- acac ligand detachment from Ir(acac)3* to give Ir(acac)2* + acac* on Ir(111) with O preadsorbed at 5.0 × 10¹⁴ atoms/cm², 1.61 nm² cell, acac: acetylacetonate: r²SCAN+rVV10//rev-vdW-DF2 (remark: the same calculation in rev-vdW-DF2 missed its lab check on clean surfaces' barriers; any barrier to entering the layer is left out; DFT didn't follow the whole path) saddle-point energy with respect to the gaseous reactant -1.12 eV
- Br atom loss from gaseous GeH3Br to form GeH3: B2GP-PLYP-D3(BJ)//ωB97X-D3(BJ) (remark: not checked against measurements) bond dissociation energy D_0 3.50 eV
- amorphous InGaZnO4 (a-InGaZnO4), O atom (bonded to 2 In and 2 Zn; 3.23 Å from the defect) at interstitial H (charge -1; as a hydroxyl; nearest metals Ga at 2.4 Å, In at 2.5 Å, In at 2.7 Å, In at 2.9 Å and In at 3.1 Å): HSE06 on r²SCAN geometries (remark: such values missed their lab check; a learned potential made the glass; metals trap two of the electrons, and in HSE06 such forms are almost never as stable as charge +1; includes a lasting rearrangement of the glass; the sign means little, as η is near 1) nuclear quadrupole coupling constant C_Q of ¹⁷O -1.13 MHz
- palladium at the Σ9 (114)[1-10] symmetric tilt grain boundary in bcc molybdenum, area per solute atom of 0.84 nm²: DFT (r2SCAN) (remark: not checked against measurements) free surface segregation energy E_seg (bulk Mo substitutional reference, most stable site on either fracture surface, exothermic negative) -1.98 eV